At the r2SCAN meta-GGA level, Zn2SeS in P3m1 shows a mh* (harmonic average over directions) of 0.389 m_0.
According to optB88-vdW, hexagonal boron nitride ([11-20], [1-100] shear strain component = +1.5%) (remark: doubtful) has a mh* (harmonic average over directions) of 0.987 m_0.
At the r2SCAN meta-GGA level, MgZnSn4O10 in Amm2 (under biaxial strain of +2% in the (001) plane) (remark: doubtful) shows a mh* (harmonic average over directions) of 1.674 m_0.
At the revPBE+D3(BJ) level, anti-CdCl2-type Cs2O in R-3m (-2.25% biaxial strain in the (0001) plane, other dimensions held) shows a mh* (harmonic average over directions) of 2.071 m_0, an energy relative to the unstrained structure of 4.163 meV atom⁻¹ and an average in-plane stress (σxx + σyy)/2 (tensile > 0) of -0.937 GPa.
At the r2SCAN meta-GGA level, W3MoSe12 in P4 shows a mh* (harmonic average over directions) of 0.955 m_0.
According to GLLB-SC, a sheet of MgSnS2 (+2% uniaxial strain along a shortest lattice vector) (remark: doubtful) has a mh* (harmonic average over directions) of 1.611 m_0.
At the WC level, SiO2 in Ima2 (+0.8% biaxial strain in the (001) plane) (remark: doubtful) shows a mh* (harmonic average over directions) of 4.293 m_0.
At the DFT (PBE) level, a freestanding sheet of tungsten telluride (biaxially strained in plane by -0.75%) shows a mh* (harmonic average over directions) of 0.423 m_0, an energy relative to the unstrained structure of 1.824 meV atom⁻¹ and a mean in-plane 2D stress (positive = tensile) of -0.804 N/m.